At the PBEsol level, a Sr_{La} center in La2ScIr4Ga3 (space group C222) (substitution level 1/6) shows a DOS near EF (about ±0.4 eV) of 0.550 states/eV per atom.

According to vdW-DF-C09, a (110) slab of Ta2MoCo (space group P4/mmm) (4.5-Å-thick slab) (remark: doubtful: it includes the strain energy of another functional's geometry) has an E_surf of 2.96 J/m².

At the PBEsol level, Ag2HgGeO2Te2 (space group C2) shows a ρ_calc of 7.652 g/cm³, a mean nearest-neighbor separation of 2.181 Å, a lattice parameter a of 12.85 Å, a b-axis length of 5.688 Å, a length of lattice vector c of 4.768 Å and a conventional unit-cell parameter β of 104.9 °.

At the HSE06 level, a Ga_{Zn} center in ZnInGeAs3 (space group Cm) (substitution level 1/6) shows a DOS near EF (about ±0.4 eV) of 0.072 states/eV per atom.

At the r2SCAN level, ordered Co2VSi1.5Ge0.5 (space group Amm2) shows an average volume per atom of 12.9 Å3/atom.

At the HISS level, a (11-20) slab of SrMg5P4 (space group P-3m1) (8.4-Å-thick slab) shows a computed band-gap energy of 2.31 eV.

According to WC, a (110) slab of KInSe (space group Cmcm) (11.8-Å-thick slab) has an electron affinity of 3.65 eV.

At the PBEsol level, a (100) slab of Mn2Ni4Zn3 (space group C2/m) (11.2-Å-thick slab) shows a net spin moment of 0.90 μ_B/atom.

According to PBEsol, a Ga_{Sn} center (8-fold site) in Hf5Sn4 (space group P6_3/mcm) (substitution level 1/16) has a ΔE_sub of -0.68 eV.

At the HSE12s level, a Ti_{Y} center in SrYF5 (space group C2/c) (substitution level 1/4) shows a computed energy gap between occupied and unoccupied states of 4.914 eV, a cell spin magnetic moment of 1 μB and a max. atomic spin moment ms of 0.833 μB.

At the LDA level, a (11-20) slab of MoNiCu (space group P-6m2) (4.1-Å-thick slab) shows an electron work function of 5.32 eV.

According to HSE06, In substituting for Pd (next to 3 Au, 5 Mg and 4 Pd) in Mg4Pd5Au4 (space group P-1) (1 in 10) has a DOS near EF (about ±0.4 eV) of 0.260 states/eV per atom.

According to r2SCAN, a neutral C interstitial in Ca3Cu4 (space group R-3) (28-atom cell) has a DOS near EF (about ±0.4 eV) of 0.444 states/eV per atom.

According to BEEF-vdW, a thin film exposing the (11-20) face of ordered InP0.75As0.25 (slab thickness ca. 10 Å, Miller indices {110} in the underlying cubic lattice, Sb substitution at the outermost As positions) has a computed minimum direct band gap of 1.032 eV.

At the PBEsol level, CsRbLiCdF6 (space group F-43m) shows a Debye temperature derived from elastic moduli of 249.5 K.

At the r2SCAN level, AuInBi (space group P3m1) shows a minimum optical phonon frequency ω_min at the Γ point (imaginary modes negative) of 25.34 cm⁻¹.

At the HSE06+D3 level, a freestanding sheet of ScAgP2Se6 (space group P-31c) (4L) (remark: doubtful: the cell may not be fully relaxed) shows an ionization potential of 6.36 eV.

According to TM, GaInSe3 (space group Cmc21) (remark: doubtful: it includes the strain energy of another functional's geometry) has a ΔEf of -0.57 eV per atom.

At the r2SCAN+SOC level, a (11-20) slab of CaPdCuGa (space group R3m) (8.6-Å-thick slab) (remark: doubtful: it includes the strain energy of another functional's geometry) shows an E_surf of 1.14 J/m².

According to r2SCAN, a Sn_{P} center (site 2 of 2) in Al7P4As3 (space group C2) (substitution level 1/8) has a ΔE_sub of 3.18 eV.

At the r2SCAN level, a (010) slab of Ba5Ca (space group Amm2) (8.5-Å-thick slab) (remark: doubtful: the cells may differ in a second way, such as a distortion that only some of them made, so their differences needn't come from the stated change) shows an E_surf of 0.35 J/m².

At the r2SCAN-L level, a neutral Rh_{La} center in LaYRh4Si4 (space group P4/mmm) (40-atom supercell) shows a DOS near EF (about ±0.4 eV) of 0.447 states/eV per atom.

At the r2SCAN+SOC level, a neutral V_{Ti} center (8-fold site) in Ti2Te3 (space group R-3) (30-atom supercell) shows a DOS near EF (about ±0.4 eV) of 0.697 states/eV per atom.

According to rVV10, a neutral V_{Se} center (site 2 of 2) in Pd3Se4 (space group R-3m) (supercell size: 28 atoms, chemical potential limit: Pd-rich) has a ΔEf of 0.88 eV.

At the rev-vdW-DF2 level, a freestanding sheet of RuInI6 (space group C2) (layer number N = 1) shows a max. atomic spin moment ms of 0.696 μB.

According to PBEsol, a neutral O interstitial in Cd5HgSe4Te2 (space group P3m1) (36-atom cell, from the pure elements) has a ΔEf of -0.28 eV.

At the HSE06 level, B19′ NiTi (remark: doubtful: it includes the strain energy of another functional's geometry) shows a ΔEf of -0.38 eV per atom. When NiTi (phase not stated) is measured, the formation enthalpy is -67 kJ/mol (298 K).

At the LDA level, a neutral V_{P} center in LaPSe (space group Pnma) (24-atom supercell) (remark: doubtful: the moment doesn't fit the electron count, so bands are partly filled on this k-mesh) shows a cell spin magnetic moment of 0.868 μB and a max. atomic spin moment ms of 0.088 μB.

According to PET-MAD-S 1.6 (machine-learned potential), a neutral Vac_{V} center (site 1 of 2) in V4Mo3 (space group R-3m) (supercell size: 28 atoms, chemical potential limit: V-rich) has a ΔEf of 3.61 eV.

According to vdW-DF-cx, a Sc_{Nb} center (next to 2 Al, 6 Mo and 6 Nb) in Nb6Mo5Al (space group C2/m) (substitution level 1/12) (remark: doubtful: it includes the strain energy of another functional's geometry) has a ΔE_sub of 0.41 eV.

According to r2SCAN, Ti5ZnGa2 (space group I4/mmm) has a DOS near EF (about ±0.2 eV) of 0.879 states/eV per atom.

At the PBEsol level, the (101) surface of RhPd4Zn5 (space group P4/mmm) (11.9 Å film) shows a DOS near EF (about ±0.2 eV) of 0.339 states/eV per atom.